LiAgGa2S4 in I-4, neutral Ag vacancy, 32-atom cell, from the pure elements by MACE-MPA-0+D3(BJ) (machine-learned potential) -> formation energy E_f 0.95 eV
AsCuSe2, (100)-oriented slab, approximately 8 Å thick, indexed in the unit cell of the ordered structure by r2SCAN -> electron affinity 4.56 eV
Cu2RuSc8 in C2/m, monoclinic by PBEsol -> elastic Debye temperature θD 342.0 K
Cs2K2O4Os in C2/m, monoclinic by r2SCAN -> a-axis length 9.343 Å, unit-cell edge length b 6.444 Å, unit-cell parameter c 6.757 Å
Cd4P7Te in P1, close pair by HSE06 -> calculated largest Eg near the Fermi energy 1.571 eV, calculated energy gap between occupied and unoccupied states 1.571 eV
Bf-titanium monoboride, (100) slab, 6.5 Å thick film by rMS-RPBEl (remark: doubtful: it includes the strain energy of another functional's geometry) -> surface formation energy 3.28 J/m²
Ru3Ta2 in I4/mmm, tetragonal, point defect V_Ta^0, cell size N_atoms = 25 by vdW-DF-cx (remark: doubtful: the average over energy may be far from the value at the Fermi level itself, and can even change the other way) -> near-Fermi-level density of states (DOS, window half-width ≈ 0.4 eV) 0.739 states/eV per atom
AlGa3N2Sb2 in P1, triclinic, point defect V_N^0 (site 2 of 4), 32-atom simulation cell, with respect to the elemental phases by r2SCAN -> formation energy E_f 1.80 eV